Computed values

| Formula | Case | Functional | Remark | Result |
|---|---|---|---|---|
| clean Ru(10$\bar{1}$0) surface after uptake of 1.1 F atoms/nm² | removal of one surface atom as Ru(g), 0.92 nm² supercell | RPBE//r2SCAN+rVV10 | not checked against measurements; an upper bound; its electronic state is in doubt; r2SCAN+rVV10's magnetism here may be an artefact | removal energy (at the easiest site found, with any ligands taken from the surface) 6.78 eV |
| fluorinated wurtzite ZnO(10$\bar{1}$0) with 11.9 F/nm² | ligand transfer F* + SiHCl3 → Cl* + SiHFCl2, which hands Cl to a top Zn atom (originally bonded to 4 F and 1 O), 1.34 nm² supercell | HSE06-D3(BJ)//r2SCAN+rVV10 | r2SCAN+rVV10 missed its lab check on barriers; a higher saddle may lie on the way; a more strongly bound state lies off this path; includes a rearrangement after desorption; the saddle covers only a later part of the step; the surface is metastable, as it has a lower form | overall barrier (largest rise from any state to a later one, desorption included) 0.57 eV |
| hydroxylated α-Al$_2$O$_3$(0001) surface with 15.3 bridging OH groups per nm² | O atom (in C4H10AlO4; bonded to C and Al; accepting an H bond from O) of the adsorbed product of the step O-AlMe(OiPr)* + O3 → O-Al(OiPr)(OOOMe)* (earlier: AlMe2(OiPr) monomer binds at O-H and loses Me as CH4), θ = 0.73 nm⁻² | PBEsol ΔSCF on r2SCAN+rVV10 geometries | not checked against measurements; the product may have lower forms | core-level O 1s binding-energy shift (relative to O bonded to C and Al in gaseous AlMe2(OiPr)) -2.03 eV |
| bare Rh(111) surface | band of the rock of CH3 bonded to Al and Rh (the lower in wavenumber of 2 such; one mode per cell) at the reacting site before the step Cl* + AlMe2* → AlMe2Cl (earlier: AlMe2Cl monomer dissociates at its bond to Cl), 1.0 nm² surface cell | r2SCAN+rVV10 | such values missed their lab check in r2SCAN+rVV10 | harmonic wavenumber 607 cm-1; harmonic wavenumber with D in place of H 449 cm-1 |